DFT results

r2SCAN meta-GGA gives an O atom (bonded to 1 Ga and 2 Zn; 3.41 Å from the defect) at an O vacancy holding one H (charge +1; as H on metal; the missing O was bonded to 1 Ga and 3 Zn; nearest metals Ga at 1.7 Å, Zn at 2.2 Å, Zn at 2.3 Å, Zn at 2.6 Å and Zn at 3.4 Å) in amorphous GaZnO_x (Ga/Zn = 1/2) (remark: such values missed their lab check; a learned potential made the glass) a ¹⁷O QCC (C_Q) of 4.74 MHz and a ηQ of 0.30.
harmonic transition-state theory on RPBE//rev-vdW-DF2 gives H loss from cyclo[C(CH₂CH₃)CH₂CH₂CH₂CH]* to the surface, giving cyclo[C(CH₂CH₃)CH₂CH₂CHCH]* + H*, on Co/Si-terminated CoSi₂(110) (remark: the reactant is unbound in this method, so this means little) a log10 of the forward rate constant in s⁻¹ at 200 °C of 5.5, a log10 of the forward rate constant in s⁻¹ at 300 °C of 6.8 and a log10 of the forward rate constant in s⁻¹ at 400 °C of 7.8.
ωB97M-V/SMD//B3LYP-D4 predicts that H₂PO₄⁻-mediated Si–N bond breaking in the Si(NH₂)₂F-N(SiH₃)₂ cluster model of silicon nitride in water (3 extra explicit H2O, [etchant] = 1 M, associative pathway) (remark: this method missed its lab check; in ωB97M-V/SMD it lies below a neighboring minimum, so is no barrier from that side) has a Gibbs free energy of the fourth transition state (H transfer) relative to the separated reactants at 25 °C of -26.5 kJ/mol.
r2SCAN+rVV10 gives an SnS-type monolayer of SnS (at -2% strain along the zigzag axis with the other axis held, in a form that is relaxed from a start with the two planes slid opposite ways, and the metals close together between the chalcogens, on the polar form's lattice) (remark: not checked against measurements) an E − E_polar of 401.71 meV per 4-atom cell.
r2SCAN meta-GGA predicts that an B atom occupying an Ni site in amorphous Ni₅₅W₄₅ (site-averaged) (remark: not checked against measurements; a learned potential made the glass; some hops differ from the host atom's; only 2 sites gave a value; sites were chosen for an easy hop of the host's atom) has an energy gained on bringing a Ni vacancy from far away to a neighbouring site of 0.15 eV.
ωB97M-V/SMD//B3LYP-D4 with no outer waters predicts that the aqueous conversion of [In(C2H3N3)2(OH)(H2O)3]²⁺ (octahedral, singlet, ligand bound by 2 ring N, protonated at ring N ×2) to [In(C2H2N3)(C2H3N3)(H2O)4]²⁺ (octahedral, singlet, ligand bound by 2 ring N, protonated at ring N) (balanced by liquid water; ligand, in any protonation state: 1,2,4-triazole) (remark: not checked against measurements) has a ΔG° at 25 °C of 6.5 kJ/mol.
DFT-LDA gives La/Sc co-doped CaTiO₃ perovskite (1 La replacing Ca and 1 Sc replacing Ti per 8 f.u.) (single stress-free SQS cell, P1, axes apc ≤ bpc ≤ cpc) (remark: not checked against measurements) a lattice constant a of 3.791 angstrom, a unit-cell dimension b of 3.800 angstrom, a lattice constant c of 3.806 angstrom and a V/f.u. of 54.82 Å³.
HSE06 hybrid DFT predicts that a C–Zn defect pair (C_O–Zn_Ga) in monoclinic Ga₂O₃ (lowest-energy configuration for each charge state) (remark: the pair may not be bound; the supercell may bias an open shell's anisotropy; its two charges lie on unlike sites or axes; not checked against measurements) has a CTL (0/-1) referenced to the valence band edge, cell volume changed hydrostatically by -1.5% of 3.063 eV, a CTL (0/-1) referenced to the valence band edge, cell volume changed hydrostatically by +1.5% of 3.026 eV, a CTL (0/-1) referenced to the valence band edge, -2% in-plane biaxial strain on (001) of 3.256 eV, a CTL (0/-1) referenced to the valence band edge, +2% in-plane biaxial strain on (001) of 2.788 eV, a defect level E(0/-1) − Ev, uniaxially stressed along [100] to -1% strain of 3.042 eV and a defect level E(0/-1) − Ev, uniaxially stressed along [100] to +1% strain of 3.044 eV.
RPBE//r2SCAN+rVV10 gives the ligand transfer F* + Si(CH3)3(NMe2) → NMe2* + SiF(CH3)3, which hands NMe2 to a top Si atom (originally bonded to 3 O and 1 F) on amorphous SiO₂ surface with an F coverage of 4.1 nm⁻² (1.45 nm^2 surface supercell) (remark: r2SCAN+rVV10 missed its lab check on barriers; a higher saddle may lie on the way; one patch of a glass that a learned potential made; the surface is metastable, as it has a lower form) an intrinsic barrier from the adsorbed state of 1.32 eV, an ETS − E_separated reactants of 1.85 eV, a reverse activation barrier relative to the adsorbed products of 1.32 eV and a max_(i<j) (Ej − Ei) along the reaction path, including desorption of 1.85 eV.
rev-vdW-DF2 on r2SCAN+rVV10 geometries predicts that the reaction Si-H + H2 → Si-H + H2 of one molecule with one Si-H bond in amorphous hydrogenated silicon-rich nitride (SiN:H) with 13 atomic percent hydrogen (simulation cell Si₅₂N₅₆H₁₆) (one typical site, r(Si–H) = 1.48 Å, CN of attacked Si = 1 H + 3 N, CN of leaving H = 1 Si) (remark: the same calculation in r2SCAN+rVV10 missed its lab check on reaction energies; the glass is a bond-switching model; an exchange, so it measures only a rearrangement of the glass) has an E(reacted glass) + E(gas-phase by-product) − E(pristine glass) − E(gas-phase reactant) of 0.00 eV.
DD-r2SCAN predicts that an O monovacancy (V_O) in cubic MgO in Fm-3m (M_tot = 0 μ_B at q = +2, M_tot = 1 μ_B at q = +1) (remark: such barriers missed their lab check, and real ones can be far lower) has a classical barrier for hole capture at charge state +1 (configuration-coordinate diagram) of 1.13 eV and a Marcus activation energy for hole capture by the defect in charge state +1 of 1.01 eV.
rev-vdW-DF2//r2SCAN+rVV10 predicts that the reaction NH3 → NH2* + H* (dissociative adsorption) on bare Pt(111) (1.07 nm² cell) (remark: r2SCAN+rVV10 missed its lab check on barriers; its electronic state is in doubt) has a forward reaction barrier from the adsorbed state of 1.36 eV, an ETS − E(separated reactants) of 0.22 eV and a reverse reaction barrier of 0.13 eV.
r2SCAN on HSE06 geometries predicts that a C–Sn defect pair (C_O–Sn_In) in bixbyite In₂O₃ in Ia-3 (charge 0, spin 1/2, on the In site with 6 O at a mean 2.18 Å, about C1 symmetry, nucleus: O with 4 In at 2.12 to 2.32 Å, 2.98 Å from the atom with the most spin) (remark: in a test radical the isotropic part was over 25% off the all-electron value) has an isotropic hyperfine parameter a for ¹⁷O of -20.3 MHz and a ¹⁷O dipolar hyperfine coupling T (A∥ = a_iso + 2T) of -8.60 MHz.
optB88-vdW//rev-vdW-DF2 predicts that the step HCOOH* → CHOH* + O* on DMBD-precovered Ru(0001) (1.3 DMBD/nm²) (1.59 nm² cell, dmbd: 2,3-dimethylbutadiene) (remark: the same calculation in rev-vdW-DF2 missed its lab check on clean surfaces' barriers; the clean surface's cell may differ in width) has a change in transition-state energy from the clean surface, with both energies relative to the gas of -0.02 eV.
HSE06 hybrid DFT gives Ge substituting for Al (Ge_Al) in cubic Al₄AsSb₃ in P-43m (ordered structure, atoms exchanged with the bulk elements) (remark: a lower state may be missing; not checked against measurements) an E_form (EF at midgap) of 1.18 eV, a thermodynamically stable charge state at EF = E_VBM + Eg/2 of 1 e, a formation energy (charge +1, Fermi level at VBM) of 0.47 eV, a formation energy (charge 0, Fermi level at VBM) of 1.67 eV and a formation energy (charge -1, Fermi level at VBM) of 3.09 eV.
HSE06 hybrid DFT gives Ir on Ti's site in rutile TiO2 in P42/mnm (charge +3, spin 1, about D2h symmetry, nucleus: O with 1 Ir at 1.89 Å and 2 Ti at 2.10 Å, 1.89 Å from the atom with the most spin, mean of 2 alike) (remark: the ground state is unsure) an isotropic hyperfine parameter a for ¹⁷O of 8.67 MHz, a ¹⁷O dipolar hyperfine coupling T (A∥ = a_iso + 2T) of 16.2 MHz, an oxygen-17 quadrupole coupling constant (QCC) of 4.15 MHz, a quadrupolar asymmetry parameter ηQ of 0.89, a local spin population from Voronoi analysis of -0.142 electrons and a Ns↑ − Ns↓ in the atom's PAW sphere of -0.003 electrons.